First-principles data

When monoclinic ZnFe<sub>2</sub>AsO<sub>4</sub> (C2/c, monoclinic) is calculated with r²SCAN+U, the net magnetic moment is 0.00 μB/atom.

We ran r²SCAN on hexagonal ZrIrP (P-62m, hexagonal) and found that its net spin moment (with spin-orbit coupling) is 0.00 μB per formula unit.